First-principles data

According to rev-vdW-DF2, Al–N(CH3)2 bond scission in Al(N(CH3)2)3* giving Al(N(CH3)2)2* + N(CH3)2* on Al-terminated Ni2Al3(10-11) has a breaking Al-N bond distance at the TS of 2.92 Å, an imaginary frequency of the transition state (magnitude, rigid slab) of 90 1/cm, a net Bader charge of the adsorbate at the transition state of -1.18 e and a ZPE(TS) − ZPE(reactant state) of -0.06 eV. At the rev-vdW-DF2 level, the reaction Al(N(CH3)2)(Cp)* → Al(Cp)* + N(CH3)2* on Al/Cu-terminated θ-CuAl2(101) shows a breaking Al-N bond distance at the TS of 3.11 Å, an imaginary frequency of the transition state (magnitude, rigid slab) of 110 1/cm, a net Bader charge of the adsorbate at the transition state of -0.06 e and a ZPE(TS) − ZPE(reactant state) of -0.02 eV.